Computed values

| Crystal | Space group | Method | Result |
|---|---|---|---|
| YbMn2Sb2 | P-3m1 | r2SCAN+rVV10 | per-atom electron population of the occupied Yb(5d) states 1.8; per-atom electron population of the occupied Yb(4f) states 13.8; E_F-referenced center of mass of the occupied Yb 4f partial DOS -0.30 eV; per-atom electron population of the occupied Mn(3d) states 5.5; E_F-referenced center of mass of the occupied Mn 3d partial DOS -3.99 eV; per-atom electron population of the occupied Sb(5s) states 1.5 |
| Sc8Zr4In | C2/m | r2SCAN | per-atom electron population of the occupied Sc(3d) states 1.8; E_F-referenced center of mass of the occupied Sc 3d partial DOS -0.95 eV; per-atom electron population of the occupied Zr(4d) states 3.2; E_F-referenced center of mass of the occupied Zr 4d partial DOS -1.09 eV; per-atom electron population of the occupied In(5s) states 1.2; E_F-referenced center of mass of the occupied In 5s partial DOS -5.73 eV |
| Rb5NbS4F2 | Amm2, no. 38 | r2SCAN+rVV10 | per-atom electron population of the occupied F(2p) states 5.9; barycentre of the filled part of the F 2p band referenced to the valence band edge E_v -2.56 eV |
| Cu6TiVSe8 | P-4m2, no. 115 | r2SCAN | per-atom electron population of the occupied Se(4p) states 4.6; E_F-referenced center of mass of the occupied Se 4p partial DOS -3.04 eV |
| LaSc2ZrO | P4/mmm | r2SCAN | per-atom electron population of the occupied Zr(4d) states 3.0; E_F-referenced center of mass of the occupied Zr 4d partial DOS -0.77 eV; per-atom electron population of the occupied O(2p) states 4.9; E_F-referenced center of mass of the occupied O 2p partial DOS -5.68 eV |
| C13H16N4O2 | P-1 | r2SCAN+rVV10 | per-atom electron population of the occupied C(2p) states 2.7; barycentre of the filled part of the C 2p band referenced to the valence band edge E_v -5.29 eV; per-atom electron population of the occupied H(1s) states 0.6; barycentre of the filled part of the H 1s band referenced to the valence band edge E_v -6.20 eV; per-atom electron population of the occupied O(2p) states 4.7; barycentre of the filled part of the O 2p band referenced to the valence band edge E_v -4.45 eV |
| TiNi6Pd | P4/mmm, no. 123 | r2SCAN | per-atom electron population of the occupied Ti(3d) states 2.9; E_F-referenced center of mass of the occupied Ti 3d partial DOS -2.72 eV; per-atom electron population of the occupied Ni(3d) states 8.8; E_F-referenced center of mass of the occupied Ni 3d partial DOS -2.03 eV; per-atom electron population of the occupied Pd(4d) states 9.4; E_F-referenced center of mass of the occupied Pd 4d partial DOS -3.47 eV |
| NaMg4V3O12 | I-42d | r2SCAN | per-atom electron population of the occupied V(3d) states 2.9; barycentre of the filled part of the V 3d band referenced to the valence band edge E_v -3.04 eV; per-atom electron population of the occupied O(2p) states 5.0; barycentre of the filled part of the O 2p band referenced to the valence band edge E_v -1.94 eV |
| NiSnAs | P21/c, no. 14 | r2SCAN | per-atom electron population of the occupied As(4s) states 1.7; E_F-referenced center of mass of the occupied As 4s partial DOS -11.19 eV; per-atom electron population of the occupied As(4p) states 3.6; E_F-referenced center of mass of the occupied As 4p partial DOS -3.59 eV |
| Y3Sc | Pmm2 | r2SCAN | per-atom electron population of the occupied Y(4d) states 2.1; E_F-referenced center of mass of the occupied Y 4d partial DOS -1.01 eV; per-atom electron population of the occupied Sc(3d) states 1.7; E_F-referenced center of mass of the occupied Sc 3d partial DOS -0.83 eV |
| Sc4Mg3Co2 | P2/m | r2SCAN | per-atom electron population of the occupied Sc(3d) states 2.0; E_F-referenced center of mass of the occupied Sc 3d partial DOS -1.40 eV; per-atom electron population of the occupied Co(3d) states 7.9; E_F-referenced center of mass of the occupied Co 3d partial DOS -2.05 eV |
| La2PdGa2 | C2/m, no. 12 | r2SCAN | per-atom electron population of the occupied Ga(4s) states 1.1; E_F-referenced center of mass of the occupied Ga 4s partial DOS -6.23 eV; per-atom electron population of the occupied Ga(4p) states 2.1; E_F-referenced center of mass of the occupied Ga 4p partial DOS -2.00 eV |